Simulation summary

Task: estimate the PBEsol result for Ba<sub>5</sub>CaSi<sub>12</sub> (Cm) (closely spaced dopants).
Answer: density of states within about 0.4 eV of the Fermi level 0.496 states/eV per atom